First-principles data

1. gas-phase ligand exchange Cu(P(CH3)3)Cp + AlH3 → CuH(P(CH3)3) + AlH2Cp: ωB97M-V//ωB97X-D3(BJ) (remark: not checked against measurements) Gibbs free energy of the products relative to the reactants at 200 °C and 1 bar 22.0 kJ/mol, Gibbs free energy of the products relative to the reactants at 300 °C and 1 bar 19.3 kJ/mol, Gibbs free energy of the products relative to the reactants at 400 °C and 1 bar 16.4 kJ/mol